{"formula": "In₂NAs", "sg": "Pmc2₁, no. 26", "case": "(1 1 0)-oriented surface, 16.9 Å thick", "xc": "DFT-HSE06", "E_vac − E_CBM [eV]": 4.70}
{"formula": "NbSe₂I₂", "sg": "C2/m, no. 12", "case": "atomically thin sheet, 2 monolayers", "xc": "DFT (LDA)", "E_vac − E_CBM [eV]": 4.30}
{"formula": "BiScO₃", "sg": "Pnma, no. 62", "case": "(1 0 0)-oriented surface, 8.8 Å thick", "xc": "mBEEF", "E_vac − E_CBM [eV]": 3.38}
{"formula": "Ga₂SeS", "case": "atomically thin sheet", "xc": "DFT-r2SCAN", "E_vac − E_CBM [eV]": 3.55}
{"formula": "CdMgSTe", "sg": "R3m, no. 160", "case": "(112̄0)-oriented surface, 4.3 Å thick", "xc": "HISS+SOC", "E_vac − E_CBM [eV]": 3.00}
{"formula": "RhTeBr", "sg": "P2₁/m, no. 11", "case": "atomically thin sheet, 4 monolayers", "xc": "r2SCAN+D3(BJ)", "E_vac − E_CBM [eV]": 5.61}
{"formula": "Rb₂Cs₂OAt₂", "sg": "I4/mmm, no. 139", "case": "(1 0 0)-oriented surface, 11.3 Å thick", "xc": "DFT (LDA)", "E_vac − E_CBM [eV]": 2.35}
{"formula": "SnPb₄Se₄Te", "sg": "Cm, no. 8", "case": "(0 1 0)-oriented surface, 8.7 Å thick", "xc": "DFT-r2SCAN", "E_vac − E_CBM [eV]": 3.47}
{"formula": "ULi₆O₆", "sg": "R3̄m, no. 166", "case": "(101̄1)-oriented surface, 5.2 Å thick", "xc": "r2SCAN+SOC", "E_vac − E_CBM [eV]": 2.53}
{"formula": "SnCr₂Ag₂S₆", "sg": "C2/m, no. 12", "case": "(1 1 0)-oriented surface, 10.3 Å thick", "xc": "DFT-HSE06", "E_vac − E_CBM [eV]": 4.60}
{"formula": "MnTiF6", "sg": "Fm-3m", "case": "(001) surface, 11.9 Å film", "xc": "DFT-PBEsol", "E_vac − E_CBM [eV]": 5.15}
{"formula": "zircon-type ScAsO₄", "sg": "I4₁/amd, no. 141", "case": "(1 1 0)-oriented surface, 9.5 Å thick", "xc": "DFT (LDA)", "E_vac − E_CBM [eV]": 4.67}
{"formula": "perovskite CrInO₃", "case": "(0 0 1)-oriented surface, 10.3 Å thick", "xc": "r2SCAN+rVV10", "remark": "not the ground state", "E_vac − E_CBM [eV]": 4.23}
{"formula": "Mg2HgZnS4", "sg": "P3m1", "case": "(11-20) surface, 9.9 Å film", "xc": "DFT-PBEsol", "E_vac − E_CBM [eV]": 4.06}
{"formula": "AlGaS₂Se", "sg": "Cm, no. 8", "case": "(0 1 0)-oriented surface, 11.2 Å thick", "xc": "DFT-HSE06", "E_vac − E_CBM [eV]": 3.78}
{"formula": "V2MnBr6", "sg": "C2/m", "case": "sheet, 2 layers", "xc": "DFT-r2SCAN", "remark": "not the ground state", "E_vac − E_CBM [eV]": 3.66}
{"formula": "Cs2TlMnCl6", "case": "(110) film, about 8 Å thick (on the ordered crystal's own axes), with Br for the outermost Cl", "xc": "DFT-HSE06", "remark": "doubtful", "E_vac − E_CBM [eV]": 5.63}
{"formula": "PdNaKS₂", "sg": "Cmc2₁, no. 36", "case": "(0 1 0)-oriented surface, 16.5 Å thick", "xc": "HISS", "E_vac − E_CBM [eV]": 2.83}
{"formula": "InZnCsCl₆", "sg": "P312, no. 149", "case": "(112̄0)-oriented surface, 9.7 Å thick", "xc": "DFT-r2SCAN", "E_vac − E_CBM [eV]": 3.57}
{"formula": "HPbOI", "sg": "C2/m, no. 12", "case": "atomically thin sheet, 2 monolayers", "xc": "rVV10", "E_vac − E_CBM [eV]": 3.82}
{"formula": "SrCa5O6", "sg": "C2/m", "case": "(010) surface, 5.1 Å film", "xc": "DFT-PBEsol", "E_vac − E_CBM [eV]": 1.94}
{"formula": "Zr2S3Se", "sg": "C2/m", "case": "sheet, 2 layers", "xc": "rVV10", "E_vac − E_CBM [eV]": 5.44}
{"formula": "YGe2NbO6", "sg": "Amm2", "case": "(010) surface, 6.2 Å film", "xc": "DFT-HSE06", "E_vac − E_CBM [eV]": 3.01}
{"formula": "MgCdSeTe", "sg": "Cc", "case": "(010) surface, 17.6 Å film", "xc": "r2SCAN+D3(BJ)-ATM", "E_vac − E_CBM [eV]": 3.73}